Simulation summary

When SiTi2(100) surface (I4/mcm, tetragonal) (t_film = 6.1 Å) is calculated with DFT-PBEsol, the density of states within about 0.2 eV of the Fermi level is 0.997 states/eV per atom.

We ran GAM on substitutional oxygen on the nitrogen site (ON) (site 3 of 6) in Al2In2N3Sb (Pm, monoclinic) (1 in every 12 substituted) (remark: doubtful: it includes the strain energy of another functional's geometry) and found that its substitution energy is -2.83 eV.